| compound | system | theory | remark | result |
|---|---|---|---|---|
| a-Al<sub>2</sub>O<sub>3</sub> with a surface OH coverage of 7.2 per nm² | reaction Mo(CO)6 → Mo(CO)5* + CO at a full inhibitor layer of hexanethiol (bound by HexSH + OH* → C6H13S* + H2O; 4.5 per nm²), 1.11 nm² supercell, gas pressure 10 Pa | transition-state theory on r²SCAN+rVV10 | not checked against measurements; from a constrained structure, not a true saddle; one patch of a glass that a learned potential made; the final products' energy is unknown; the slab has a lower form; with estimated vibrations | log10 of the net rate per site in s⁻¹ at 150 °C, ignoring competing reactions -56.2; log10 of the net rate per site in s⁻¹ at 250 °C, ignoring competing reactions -45.5; log10 of the net rate per site in s⁻¹ at 350 °C, ignoring competing reactions -38.2 |
| a-SiO<sub>2</sub> with a surface OH coverage of 4.1 per nm² | reaction O-[C6H12BO2]* + MoCl5 → O-MoCl4* + [C6H12BO2]Cl at a full inhibitor layer of pinacolborane (bound by HBpin + H* → BC6H12O2* + H2; 2.8 per nm²), 1.45 nm² supercell, gas pressure 10 Pa | transition-state theory on optB88-vdW//r²SCAN+rVV10 | not checked against measurements; one patch of a glass that a learned potential made; the reference layer relaxed to a lower form; the slab has a lower form; with estimated vibrations | log10 of the net rate per site in s⁻¹ at 250 °C, ignoring competing reactions -13.1; log10 of the net rate per site in s⁻¹ at 400 °C, ignoring competing reactions -10.3; log10 of the net rate per site in s⁻¹ at 550 °C, ignoring competing reactions -8.5 |
| bare W(110) | reaction Hf(OiPr)4 → C12H27HfO4* + H* (by C-H scission; Hf(OiPr)4 = tetraisopropoxohafnium) at a full inhibitor layer of acetic acid (bound by AcOH → C2H3O2* + ½ H2; 7.4 per nm²), less one molecule per cell,, 1.48 nm² cell, gas at 10 Pa | transition-state theory on r²SCAN+rVV10 | not checked against measurements; assumes that the H is carried off; with estimated vibrations | log10 of the net rate per site in s⁻¹ at 150 °C, ignoring competing reactions -23.9; log10 of the net rate per site in s⁻¹ at 250 °C, ignoring competing reactions -20.6; log10 of the net rate per site in s⁻¹ at 350 °C, ignoring competing reactions -18.3 |
| a-HfO<sub>2</sub> with a surface OH coverage of 6.7 per nm² | reaction O-[C4H12NSi]* + HfCp2Cl2 → O-Hf(C5H5)2Cl* + [C4H12NSi]Cl (HfCp2Cl2 = dichlorobis(cyclopentadienyl)hafnium) at a full inhibitor layer of bis(dimethylamino)dimethylsilane (bound by SiMe2(NMe2)2 + H* → SiC4H12N* + C2H7N; 1.7 per nm²), less one molecule per cell,, 1.19 nm² supercell, gas pressure 10 Pa | transition-state theory on rev-vdW-DF2//r²SCAN+rVV10 | not checked against measurements; an unconfirmed saddle; one patch of a glass that a learned potential made; with estimated vibrations | log10 of the net rate per site in s⁻¹ at 150 °C, ignoring competing reactions -17.5; log10 of the net rate per site in s⁻¹ at 250 °C, ignoring competing reactions -14.2; log10 of the net rate per site in s⁻¹ at 350 °C, ignoring competing reactions -11.9 |
| amorphous Si<sub>3</sub>N<sub>4</sub> with 4.3×10¹⁴ cm⁻² NH<sub>2</sub> and 4.3×10¹⁴ cm⁻² NH | reaction MeSO3H → CH3SO3* + H* (MeSO3H = methanesulfonic acid), 1.16 nm² supercell, gas pressure 10 Pa | transition-state theory on ωB97M-V//r²SCAN+rVV10 | r2SCAN+rVV10 missed its lab check on sticking probabilities; its edge-sharing tetrahedra may be unusually reactive; no saddle was found; one patch of a glass that a learned potential made; the product can fall back, so it assumes a further step that takes 1 s; the slab has a lower form | log10 of the net rate per site in s⁻¹ at 150 °C, ignoring competing reactions 4.4; log10 of the net rate per site in s⁻¹ at 250 °C, ignoring competing reactions 3.1; log10 of the net rate per site in s⁻¹ at 350 °C, ignoring competing reactions 0.4; log10 of the net rate per site in s⁻¹ at 450 °C, ignoring competing reactions -1.5 |
| bare ruthenium(0001) | reaction [C6H17N2Si]* + Ru(dmpd)2 → dmpd* + [C6H17N2Si]Ru(dmpd)* (Ru(dmpd)2 = bis(2,4-dimethylpentadienyl)ruthenium) at a full inhibitor layer of bis(dimethylamino)dimethylsilane (bound by SiMe2(NMe2)2 → SiC6H17N2* + ½ H2; 1.9 per nm²), 1.57 nm² supercell, gas pressure 10 Pa | transition-state theory on optB88-vdW//r²SCAN+rVV10 | not checked against measurements; from a constrained structure, not a true saddle; the final products' energy is unknown; with estimated vibrations | log10 of the net rate per site in s⁻¹ at 150 °C, ignoring competing reactions -33.3; log10 of the net rate per site in s⁻¹ at 250 °C, ignoring competing reactions -27.5; log10 of the net rate per site in s⁻¹ at 350 °C, ignoring competing reactions -23.5 |
| clean (100) surface of TiN | reaction MoF6 → MoF5* + F* at a full inhibitor layer of bis(dimethylamino)dimethylsilane (bound by SiMe2(NMe2)2 → SiC4H12N* + C2H6N*; 1.1 per nm²), 1.78 nm² supercell, gas pressure 10 Pa | transition-state theory on rev-vdW-DF2//r²SCAN+rVV10 | not checked against measurements; from a constrained structure, not a true saddle; its electronic state is in doubt; with estimated vibrations | log10 of the net rate per site in s⁻¹ at 250 °C, ignoring competing reactions 4.2; log10 of the net rate per site in s⁻¹ at 400 °C, ignoring competing reactions 4.1; log10 of the net rate per site in s⁻¹ at 550 °C, ignoring competing reactions 4.1 |